Simulation summary

According to HSE06, a (110)-oriented surface of Sr₃Cu₄Al₂ (C2/m, no. 12) (12.0 Å film) has a computed band-gap energy of 0.00 eV.
At the PET-OMAD-S (machine-learned potential) level, a (10-11)-oriented surface of RhPt₄ (R-3m, no. 166) (7.1 Å film) shows a surface energy γ of 2.03 J/m2.
According to r2SCAN, InGa₃AlSb₅ (Cm, no. 8) has a formation enthalpy of -0.23 eV atom⁻¹.
According to MACE-MPA-0 (machine-learned potential), a neutral V_Zn center (site 2 of 3) in Zn₃Al₂O₆ (R3m, no. 160) (44-atom cell, from the pure elements) has a defect formation energy of 4.67 eV.
At the PBEsol level, SrMn2SiGe (Cmcm) (remark: doubtful: it relaxed to a cell whose proportions differ from the given one's by over 8%) shows an average volume per atom of 17.5 A^3/atom.
According to PBEsol, vanadium at the Sn position in a sheet of TiSn₂S₆ (12.5% V) (remark: doubtful: the moment doesn't fit the electron count, so bands are partly filled on this k-mesh) has a N(E) within ~0.4 eV of EF of 0.265 states/eV per atom, a spin polarisation of the electronic states near the Fermi level of 21.79 %, a net spin magnetic moment per cell of 0.712 μB and a maximum spin magnetic moment on a single atom of 0.523 μB.
According to HSE06, Ta substituting for Mo in H2MoO3Cl2 (Pmn21) (1 in 4) (remark: doubtful: it includes the strain energy of another functional's geometry) has a substitution energy E_sub of -0.88 eV.
According to BEEF-vdW, Cd3HgS2Te2 (P3m1) (remark: doubtful: it includes the strain energy of another functional's geometry) has a formation enthalpy of -0.38 eV atom⁻¹.
At the r2SCAN level, O substituting for H in cubic K2SiH6 (Fm-3m) (1 in 24) (remark: doubtful: the moment doesn't fit the electron count, so bands are partly filled on this k-mesh) shows a net spin magnetic moment per cell of 0.776 μB and a maximum spin magnetic moment on a single atom of 0.065 μB.
According to PBEsol, Sc₄Bi₄Te₃Se (I4mm, no. 107) has a formation enthalpy of -0.80 eV atom⁻¹.
At the LDA level, P substituting for N (next to 2 Si and 2 Sn) in Sn3GeSi2N8 (R3m) (1 in 16) (remark: doubtful: it includes the strain energy of another functional's geometry) shows a substitution energy E_sub of 3.08 eV.
At the MACE-MPA-0 (machine-learned potential) level, a (11-20)-oriented surface of LaNiSb (P6₃/mmc, no. 194) (4.4 Å film) shows a surface energy γ of 0.94 J/m2.
At the HSE06 level, a Sb_Te center (site 2 of 7) in MgCd₃Hg₃Te₇ (Cm, no. 8) (1 in 21) shows a computed largest spacing between adjacent energy levels near the Fermi level of 0.574 eV and a computed energy gap between occupied and unoccupied states of 0.000 eV.
At the PBEsol level, a neutral V_Li center in Rb₂LiLuCl₆ (Fm-3m, no. 225) (40-atom cell) (remark: doubtful: the moment doesn't fit the electron count, so bands are partly filled on this k-mesh) shows a net spin magnetic moment per cell of 0.842 μB and a maximum spin magnetic moment on a single atom of 0.069 μB.
According to HLE17, a sheet of YAsS4 (P-1) (2 layers) has a computed lowest direct band-gap energy E_dir of 1.983 eV.
According to r²SCAN+SOC, a neutral V_Al center in Sc₃AgAl₃Ge₂ (P31m, no. 157) (27-atom cell, from the pure elements) has a defect formation energy of 0.82 eV.
According to PBEsol, the (100) surface of CuBiO3 (Pnma) (9.9 Å film) has a work function φ of 5.33 eV.
According to rVV10, a sheet of Fe3GeTe2 (P63/mmc) (1 layer) has a N(E) within ~0.2 eV of EF of 0.687 states/eV per atom, a spin polarisation of the electronic states near the Fermi level of 5.26 % and a maximum spin magnetic moment on a single atom of 2.491 μB.
According to r²SCAN+D3(BJ)-ATM, a S_O center (1-fold site) in BaTiV₂O₈ (P-3m1, no. 164) (1 in 24) has a substitution energy E_sub of 2.04 eV.
According to r²SCAN+D3(BJ), a sheet of Hf₃SnSe₈ (P2/m, no. 10) (1 layer) has a formation enthalpy of -1.15 eV atom⁻¹.
At the mTASK level, a neutral Brᵢ center in Sr₂H₂BrI (P4mm, no. 99) (24-atom cell) shows a net spin magnetic moment per cell of 1 μB and a maximum spin magnetic moment on a single atom of 0.088 μB.
According to TASK, a sheet of HfTeHI (R3m) (1 layer) (remark: doubtful) has an electron affinity (EA) of 1.84 eV.
At the r2SCAN level, a (101)-oriented surface of Sc₅Pd₄Au (P4/mmm, no. 123) (12.8 Å film) shows a work function φ of 3.68 eV.
At the r2SCAN level, a (11-20)-oriented surface of Ca₅Mg (P-6m2, no. 187) (5.7 Å film) shows an average nearest-neighbor distance of 3.562 Å, a film thickness measured between the outermost atomic centers of 3.955 Å and a shortest interatomic distance of 3.166 Å.